Simulation summary

1. C3GeSi3Sn (P3m1, #156): PET-OMAD-S (machine-learned potential) lowest zone-center optical phonon frequency (negative if imaginary) 68.68 1/cm
2. ReSb4 (P-1, #2): PET-OMAD-S (machine-learned potential) lowest zone-center optical phonon frequency (negative if imaginary) 47.71 1/cm
3. BaSbCl (Cc): PET-OMAD-S (machine-learned potential) lowest zone-center optical phonon frequency (negative if imaginary) 25.17 1/cm
4. Al4CuRu (P2_1/m, #11): SevenNet-l3i5 (machine-learned potential) lowest zone-center optical phonon frequency (negative if imaginary) 74.54 1/cm
5. C2GeSi2Sn (Imm2, #44): PBEsol lowest zone-center optical phonon frequency (negative if imaginary) 90.83 1/cm
6. In6P3Sb2As (Cm): PBEsol lowest zone-center optical phonon frequency (negative if imaginary) 41.23 1/cm
7. NiPt5Si3 (Amm2, #38): PET-OMat-S (machine-learned potential) lowest zone-center optical phonon frequency (negative if imaginary) 40.74 1/cm
8. Ge2NiPd (P2_1/m, #11): PET-OMat-S (machine-learned potential) lowest zone-center optical phonon frequency (negative if imaginary) 86.07 1/cm
9. AgLi6Zn (R-3m, #166): PET-OMat-S (machine-learned potential) lowest zone-center optical phonon frequency (negative if imaginary) 64.14 1/cm
10. ordered TiSi0.5Ge0.5 (C2/m, #12): PET-OMat-S (machine-learned potential) lowest zone-center optical phonon frequency (negative if imaginary) 103.1 1/cm
11. Sc2In2AlN5 (C2/m): PBEsol lowest zone-center optical phonon frequency (negative if imaginary) 112.5 1/cm
12. CGePbSi (P3m1, #156): PBEsol lowest zone-center optical phonon frequency (negative if imaginary) 62.15 1/cm